[DFT (r2SCAN)] AcPd2Al3 [P6/mmm]: main component Vzz of the EFG tensor at Al = -1.56 ×10²¹ V/m², Al-site field-gradient asymmetry parameter = 0.08, Al NQCC (absolute value) = 5.54 MHz, highest pure quadrupole resonance frequency of aluminum = 1.66 MHz
[DFT (r2SCAN)] Zr2RuZn [#123]: D(EF) = 0.33 per eV per atom
[r2SCAN+rVV10] CrSe2 [P-3m1]: L* value = 63, CIELAB a* (+ red, − green) = 0.00, b* = -6, C* (CIELAB color) = 6
[hybrid DFT (HSE06)] La5Cu5O13 [#83]: effective mass of holes mh along the highest-mass direction = 1.9 m_e, density-of-states mass md* for holes = 2.4 m_e, VB effective density of states at 300 K = 9.3e+19 cm⁻³
[r2SCAN+rVV10] K2Pa2Te5 [#64]: average electron effective mass = 1.60 m_e
[DFT (r2SCAN)] BiMgTaO5 [Pbca]: electron DOS mass mde = 1.0 m_e, effective density of states in the conduction band at 300 K = 2.5e+19 cm⁻³, energy separation between the two lowest conduction bands = 0.04 eV, effective hole mass = 2.3 m_e, density-of-states mass md* for holes = 3.3 m_e, VB effective density of states at 300 K = 1.5e+20 cm⁻³
[hybrid DFT (HSE06)] Na2LiUO4 [#139]: calculated bandgap = 3.66 eV
[r2SCAN+rVV10] SrYBr5 [P21/m]: average electron effective mass = 9.40 m_e
[r2SCAN+rVV10] fluorine [#64]: average Bader charge of F = 0.00 e
[r2SCAN+rVV10] iodine monochloride [#14]: electron DOS mass mde = 2.5 m_e, effective density of states in the conduction band at 300 K = 1e+20 cm⁻³, energy separation between the two lowest conduction bands = 0.00 eV, effective hole mass = 3.9 m_e, density-of-states mass md* for holes = 5.8 m_e, VB effective density of states at 300 K = 3.5e+20 cm⁻³
[r2SCAN+U] Na2NiIrO4 [#10]: abs(m_spin) on Ni (SOC) = 1.64 Bohr magnetons, abs(m_spin) on Ir (SOC) = 0.35 Bohr magnetons
[r2SCAN+U] AcCoTcO6 [P312]: abs(m_spin) on Tc (SOC) = 0.55 Bohr magnetons
[DFT (r2SCAN)] TaNb5Ru2 [#139]: mean Bader atomic volume of tantalum = 17.2 Å3, mean Bader atomic volume of niobium = 15.3 Å3, mean Bader atomic volume of ruthenium = 20.1 Å3
[DFT (r2SCAN)] Ba3In9Bi2 [#71]: D(EF) = 0.44 per eV per atom
[hybrid DFT (HSE06)] Cu(O2)F2 [C2/m]: calculated bandgap = 3.83 eV
[DFT (r2SCAN)] Co7Ni5 [#25]: Co 3d projected DOS at the Fermi level (states/eV per Co atom) = 0.89, Ni 3d projected DOS at the Fermi level (states/eV per Ni atom) = 0.85